Simulation summary

Q: What does r2SCAN, of the electrons alone, at long wavelengths give for RhAsSe (P2_13)?
A: The birefringence is 0.000 and the refractive index is 4.319.

Q: What does r2SCAN+rVV10 give for Zn7Se5Br4 (I-4m2)?
A: The density is 4.92 g/cm³, the energy above competing phases is 4 meV/atom and the cohesive energy is 2.84 eV/atom.